DFT results

## amorphous HfO₂, OH-terminated at 6.7 per nm², recoil ejection of Hf(OH) from the surface, kick along the outward normal to the group Hf(OH) as a whole, which has 6 Hf-O bonds to the surface and whose Hf lies 2.22 Å below the highest atom, 1.19 nm² cell at 0 K, one trajectory after a recoil of 14.71 eV, the departing fragment being the kicked atoms with any ligands that hung on them, less any that have broken away
r2SCAN molecular dynamics results
remark: may be off, as the trajectory didn't conserve energy well; a learned potential made the glass
kinetic energy of the departing fragment along the normal (at 146.52 fs): 1.79 eV
kinetic energy of the departing fragment along the normal (at 181.93 fs): 2.36 eV
kinetic energy of the departing fragment along the normal (at 214.24 fs): 2.40 eV
kinetic energy of the departing fragment along the normal (at 248.78 fs): 2.26 eV

## clean W(110) + 4.7 O/nm², recoil ejection of WO2 from the surface, kick along the outward normal to the group WO2 as a whole with ligands that it shared with its neighbours, which has 10 W-W and 4 O-W bonds to the surface and whose W lies 1.15 Å below the highest atom, 0.85 nm² cell at 0 K, one trajectory after a recoil of 14.04 eV, the departing fragment being the kicked atoms with any ligands that hung on them, less any that have broken away
r2SCAN molecular dynamics results
kinetic energy of the departing fragment along the normal (at 15.47 fs): 11.23 eV
kinetic energy of the departing fragment along the normal (at 34.3 fs): 7.72 eV
kinetic energy of the departing fragment along the normal (at 54.7 fs): 6.13 eV
kinetic energy of the departing fragment along the normal (at 75.7 fs): 5.59 eV
kinetic energy of the departing fragment along the normal (at 99.7 fs): 3.21 eV
kinetic energy of the departing fragment along the normal (at 137.82 fs): 1.38 eV

## monolayer of MoS2, then modified (S replaced by 2 O: 2.9 per nm²), recoil ejection of SO from the surface, kick along the outward normal to the group SO as a whole, which has 2 S-O bonds to the surface and whose S lies 0.87 Å below the highest atom, 1.40 nm² cell at 0 K, one trajectory after a recoil of 2.449 eV, the departing fragment being the kicked atoms with any ligands that hung on them, less any that have broken away
r2SCAN molecular dynamics results
remark: may be off, as the trajectory didn't conserve energy well
kinetic energy of the departing fragment along the normal (at 19.81 fs): 1.53 eV
kinetic energy of the departing fragment along the normal (at 40.81 fs): 1.02 eV
kinetic energy of the departing fragment along the normal (at 67.81 fs): 0.66 eV
kinetic energy of the departing fragment along the normal (at 103.81 fs): 0.40 eV
kinetic energy of the departing fragment along the normal (at 163.81 fs): 0.03 eV
kinetic energy of the departing fragment along the normal (at 394.8 fs): 0.10 eV

## Mo(110), with half a layer of O in threefold hollows (2×1), then modified (added F: 7.2 per nm²), recoil ejection of MoO from the surface, kick along the outward normal to the group MoO as a whole with ligands that it shared with its neighbours, which has 10 Mo-Mo, 1 Mo-F, 1 Mo-O and 2 O-Mo bonds to the surface and whose Mo lies 1.42 Å below the highest atom, 1.12 nm² cell at 0 K, one trajectory after a recoil of 15.35 eV, the departing fragment being the kicked atoms with any ligands that hung on them, less any that have broken away
r2SCAN molecular dynamics results
kinetic energy of the departing fragment along the normal (at 10.19 fs): 12.32 eV
kinetic energy of the departing fragment along the normal (at 22 fs): 8.84 eV
kinetic energy of the departing fragment along the normal (at 36.86 fs): 7.81 eV
kinetic energy of the departing fragment along the normal (at 50.81 fs): 6.56 eV
kinetic energy of the departing fragment along the normal (at 65.5 fs): 4.99 eV
kinetic energy of the departing fragment along the normal (at 84.01 fs): 3.63 eV